Computed values

1. a-SiO2 (4.1 OH/nm²), bis(tert-butylimido)bis(dimethylamido)molybdenum adsorbed on a full inhibitor layer of acetic acid (bound by AcOH + OH* → C2H3O2* + H2O; 3.4 per nm²), less one molecule per cell,, 1.45 nm² surface unit cell: transition-state theory on HSE06-D3(BJ)//r²SCAN+rVV10 (remark: not checked against measurements; one patch of a glass that a learned potential made; the slab has a lower form; with estimated vibrations) Arrhenius activation energy E_a,des for desorption of the intact molecule, T = 250 °C 0.91 eV, log10 of the molecular desorption rate constant in s⁻¹ at 150 °C 8.8, log10 of the molecular desorption rate constant in s⁻¹ at 250 °C 10.9, log10 of the molecular desorption rate constant in s⁻¹ at 350 °C 12.3